Calculated properties

a-SiO2, surface OH number density = 4.1 per nm², etch step (*O)2Si(OH)2 + HF(g) + NH3(g) → (*O)SiF(OH)2 + *OH + NH3(g) (HF breaking the Si-O back bond, with NH3 as the proton's relay), initial first coordination shell of one Si: four O neighbors at 1.60, 1.63, 1.64, 1.64 Å, in-plane cell area 1.45 nm² by r²SCAN+rVV10 (remark: not checked against measurements; one patch of a glass that a learned potential made; one site of one small amorphous model; the surface is metastable, as it has a lower form) → reaction energy (from the separated reactants to the separated products) -0.58 eV, reaction energy (from the separated reactants to the separated products, at the best site found) -0.83 eV, reaction energy (from the separated reactants to the adsorbed products, before desorption) -1.32 eV
otherwise adsorbate-free Ge(001)-(2×1), reaction Cl* + H* → HCl(g) (recombinative desorption) at facing atoms of two dimer rows (Ge-Cl and Ge-H), in-plane supercell area 2.56 nm² by r²SCAN+rVV10 → zero-point correction to the activation barrier -0.11 eV, zero-point correction to the reaction energy (to the separated products) -0.05 eV
Si(100)-(2×1):H with one H on each dimer atom, etch step I(g) → I (on its neighbour Si and a further Si), with the surface's Si-Si parted (the first reaction of I• near the Si-Si back bond of (*Si)2(*SiH)SiI), 1.18 nm² slab cell by HSE06-D3(BJ)//r²SCAN+rVV10 with a ωB97M-V cluster correction (remark: not checked against measurements; without the halogen atom's spin-orbit coupling) → reaction energy (from the separated reactants to the product) -0.23 eV
indium gallium zinc oxide (ZnInGaO4) (space group R3m, #160), Al substitutional on Ga, ordered structure, neutral charge state by PBEsol (partly with r²SCAN force constants) + T-matrix (remark: not checked against measurements; the real, disordered material conducts heat much less well) → lowest resonant phonon-scattering frequency (sharp or broad, from the scattering phase shifts) 4.7 THz
InAl3P4 (indium aluminum phosphide) (space group P-43m, #215), Cu substitutional on In, atomically ordered alloy by HSE06 hybrid DFT → distance from the Cu atom to its nearest neighbour, P (charge -2) 2.32 Å, displacement of the Cu atom from the lattice site (charge -2) 0.00 Å
the reaction Hf(HBr)NBr3* → HfNBr3* + HBr* on Hf/N-terminated HfN(100) by harmonic transition-state theory on RPBE//rev-vdW-DF2 (remark: freeing the products takes more than this barrier; only an estimate, as no saddle converged; a reactant or product has no intact minimum) → log10 of the forward rate constant in s⁻¹ (200 °C) 10.5, log10 of the forward rate constant in s⁻¹ (300 °C) 10.7, log10 of the forward rate constant in s⁻¹ (400 °C) 10.9
amorphous LaAlO3, reaction Al-O + H2 → Al-H + H-O of one molecule with one Al-O bond, at one 1.78 Å bond picked as typical, with the attacked Al bonded to 4 O, and the leaving O to 2 Al and 1 La at angles of 114° and 122° to the bond by r²SCAN+rVV10 (remark: this method missed its lab check on reaction energies; a learned potential made the glass; other bonds change too; the search is unsure in glasses with a metal) → reaction energy (from the free gas and the empty glass, negative if favourable) 1.64 eV
hydroxylated rutile SnO2(110), with 4.7 terminal OH and 4.7 bridging OH per nm², reaction O-GaEt2* + H2O → O-GaEt(OH)* + C2H6 (co-reactant's ligand exchange; following O-H* + GaEt3 → O-GaEt2* + C2H6; the grafted Ga is bonded to one O and one OH of the surface), 1.29 nm² cell by transition-state theory on r²SCAN+rVV10 (remark: this method missed its lab check on barriers; sensitive to the slab's thickness) → log10 of the rate of crossing the barrier in s⁻¹ (from the gas at 1 Torr, per free site, 100 °C) -3.8, log10 of the rate of crossing the barrier in s⁻¹ (from the gas at 1 Torr, per free site, 200 °C) -2.6, log10 of the rate of crossing the barrier in s⁻¹ (from the gas at 1 Torr, per free site, 300 °C) -1.8, log10 of the rate of crossing the barrier in s⁻¹ (from the gas at 1 Torr, per free site, 400 °C) -1.2, log10 of the rate constant of crossing the barrier in s⁻¹ (from the adsorbed state, 100 °C) -2.6, log10 of the rate constant of crossing the barrier in s⁻¹ (from the adsorbed state, 200 °C) 0.5
vitreous GeO2, one N2 molecule, at one cell's bottleneck, in a ring of 7 Ge and 7 O atoms, centred 2.38 Å from the nearest atom of the undisturbed glass, closest contact N to O 2.70 Å, at the transition state by r²SCAN+rVV10 (remark: a learned potential made the glass) → harmonic wavenumber of the guest with the glass held still (highest mode) 2490 cm-1, harmonic wavenumber of the guest with the glass held still (2nd highest mode) 240 cm-1, harmonic wavenumber of the guest with the glass held still (3rd highest mode) 220 cm-1, harmonic wavenumber of the guest with the glass held still (4th highest mode) 150 cm-1, harmonic wavenumber of the guest with the glass held still (5th highest mode) 90 cm-1
amorphous indium gallium zinc oxide with an atomic ratio of In:Ga:Zn = 3:1:2, O atom (neighbours Ga at 1.85 Å (which has 4 O), Zn at 2.06 Å (4 O), In at 2.08 Å (5 O)), defect-free quenched configuration #6, spectral broadening 1 eV, measured ZnO peak used as the energy calibration standard by r²SCAN with half a core hole (remark: not checked against measurements; a learned potential made the glass) → peak cross-section of the O K-edge absorption (1st of 2 peaks) 1.07 Mb, peak cross-section of the O K-edge absorption (2nd of 2 peaks) 1.15 Mb
amorphous Al2O3 on an amorphous InGaZn4O7 substrate, O atom (bonded to 1 N at 1.33 Å and 2 Zn at 2.01 to 2.07 Å; bonded to the added N; 1.9 Å into the amorphous InGaZn4O7 from the interface) at an O vacancy with added N (charge +4; spin moment 1 μB; 1.7 Å into the amorphous InGaZn4O7 from the interface) in a stack by HSE06 ΔSCF (remark: atoms' shifts narrowly missed their lab check; one small model of the interface; the mean of any spin-split line; includes a wider rearrangement of the stack; atoms move off their sites) → core-level O 1s binding-energy shift (relative to the same atom without the defect) 3.37 eV
gaseous Hf(NHMe)(NMe2)3, name: tris(dimethylamido)(methylamido)hafnium by G0W0@ωB97X-D3(BJ)//ωB97X-D3(BJ) (remark: not checked against measurements) → binding energy of occupied level 13 (counted from the highest, with levels of like energy grouped) 15.4 eV, binding energy of occupied level 14 (counted from the highest, with levels of like energy grouped) 15.5 eV, binding energy of occupied level 15 (counted from the highest, with levels of like energy grouped) 15.8 eV, binding energy of occupied level 16 (counted from the highest, with levels of like energy grouped) 19.6 eV, binding energy of occupied level 17 (counted from the highest, with levels of like energy grouped) 21.0 eV, binding energy of occupied level 18 (counted from the highest, with levels of like energy grouped) 22.6 eV
amorphous In-Ga mixed oxide with a molar In-to-Ga ratio of 2:1, O atom (bonded to 2 In and 2 Ga; 2.84 Å from the defect) at an O vacancy holding two H (charge 0; as two H on metals; the missing O was bonded to 2 In and 2 Ga; nearest metals In at 1.9 Å, Ga at 2.1 Å, In at 2.1 Å, Ga at 2.9 Å and Ga at 3.4 Å) by HSE06 on r²SCAN geometries (remark: such values missed their lab check; a learned potential made the glass; includes a lasting rearrangement of the glass) → quadrupole coupling C_Q of ¹⁷O 2.01 MHz
silicon carbide (SiC) (space group F-43m, #216), substitutional Nb on the Si site at the Si-core 30° Shockley partial, Burgers vector 1/6⟨112⟩, line along ⟨110⟩, glide plane (111), core structure: glide set, with its core atoms paired along the line, one defect per 12.3 Å of line by r2SCAN meta-GGA (remark: not checked against measurements) → transition level above the bulk valence band (+1/0, at the core) 1.47 eV
Mg-Ta co-doped m-ZrO2 (P21/c), 6.25 cat% Mg and 12.5 cat% Ta, 0 GPa, Zr26Ta4Mg2O64 quasirandom supercell, single configuration by HSE06 hybrid DFT (remark: not checked against measurements) → computed band gap (counting any defect levels) 5.06 eV
amorphous Ga-Zn oxide (Ga:Zn = 1:1), H atom (neighbours Zn at 1.60 Å (which has 3 O), Zn at 1.67 Å (3 O); nearest O at 2.65 and 2.68 Å) at interstitial H (charge -1; as H on metal; nearest metals Zn at 1.6 Å, Zn at 1.7 Å, Ga at 2.8 Å, Ga at 3.3 Å and Zn at 3.4 Å) by r2SCAN meta-GGA (remark: such values missed their lab check, which had only other elements; a learned potential made the glass; usually not the lowest form at this charge; includes a lasting rearrangement of the glass) → quadrupole coupling C_Q of ²H 0.060 MHz, field-gradient asymmetry η 0.61
baddeleyite-type hafnium dioxide, Zr substitutional on Hf complexed with a Zr substitutional on Hf, spin-polarized, total moment 0 μB at charge state 0 and 1 μB at charge state -1 by HSE06 hybrid DFT (remark: such energies were too low in their lab check) → vertical photoionization energy (electron release from charge -1) 1.15 eV
gas-phase dissociative ionization e⁻ + Zr(OMe)3(OSiMe3) → Zr(OMe)3⁺ + OSiMe3 + 2 e⁻ by r²SCAN-D4//ωB97X-D3(BJ) (remark: not checked against measurements) → thermochemical threshold energy at 0 K 11.32 eV
amorphous In-Zn mixed oxide with a molar In-to-Zn ratio of 1:1, O atom (bonded to 1 In and 2 Zn; 2.02 Å from the defect) at interstitial H (charge -1; as a hydroxyl; nearest metals Zn at 2.4 Å, Zn at 2.5 Å, Zn at 2.6 Å, Zn at 2.8 Å and In at 3.3 Å) by r2SCAN meta-GGA (remark: such values missed their lab check; a learned potential made the glass; it may ionize in a larger cell; metals trap two of the electrons, and in HSE06 such forms are almost never as stable as charge +1) → quadrupole coupling C_Q of ¹⁷O 4.01 MHz, field-gradient asymmetry η 0.44
monoclinic ZrO2 (space group P21/c), Ir on Zr's site, charge 0, spin 1/2, about C1 symmetry, nucleus: Zr with 7 O at 2.05 to 2.26 Å, 3.2 Å from the atom with the most spin by HSE06 hybrid DFT (remark: hardly checked against measurements for such a metal; the isotropic part lacks core polarization) → axial ⁹¹Zr hyperfine coupling b (A∥ = a + 2b) -1.42 MHz
gas-phase dissociation VEt3(OH) → VEt3 + OH by ωB97M-V//ωB97X-D3(BJ) (remark: not checked against measurements) → bond dissociation energy at 0 K 4.25 eV
monoclinic gallia, Al substitutional on Ga complexed with a Mg substitutional on Ga, charge 0, spin 1/2, on the Ga site with 6 O at a mean 2.00 Å and the Ga site with 6 O at a mean 2.00 Å, about C1 symmetry, nucleus: O with 3 Ga at 1.84 to 1.96 Å, 3.05 Å from the atom with the most spin by HSE06 hybrid DFT → isotropic ¹⁷O hyperfine coupling a -3.54 MHz, axial ¹⁷O hyperfine coupling b (A∥ = a + 2b) -3.83 MHz, quadrupole coupling eQVzz/h of ¹⁷O 4.71 MHz, field-gradient asymmetry η 0.43, net spin on the atom (in its Voronoi cell) 0.020 electrons, net s spin on the atom (in its PAW sphere) 0.001 electrons
an O vacancy with 2 N in place of 2 O beside it near the interface of Al2O3 on Al0.25Ga0.75N(0001), 0.8 Å into the amorphous Al2O3 from interface 1, the Ga face, (0001), of Al0.25Ga0.75N against Al2O3 by TASK (remark: one site in one model; a metastable level in HSE06; the glass itself may hold the carrier; the same calculation in HSE06 missed its lab check) → transition level above valence band of Al0.25Ga0.75N (+3/+2) 0.07 eV
tungsten mononitride (WN) (space group Pm-3m, #221), O interstitial migration, in its equilibrium configuration O kicks out a host N atom and occupies its site by r²SCAN + harmonic transition-state theory (remark: not checked against measurements; the lowest interstitial has a host atom off its site, which may take a high barrier to reach; in the undisturbed crystal it would dissolve less, bind to vacancies much more strongly and perhaps move faster; the barrier for three-dimensional diffusion is at rougher settings; one hop wasn't confirmed by a DFT saddle, so a barrier may be higher; a lower path may have been missed; reaching this path from the most stable site may cost more) → log10 of the diffusivity in m²/s (100 °C) -86.2, log10 of the diffusivity in m²/s (400 °C) -50.8, log10 of the diffusivity in m²/s (800 °C) -34.4, activation energy of diffusion (Arrhenius slope at 400 °C) 5.87 eV, log10 of the diffusion prefactor D0 in m²/s (400 °C) -6.8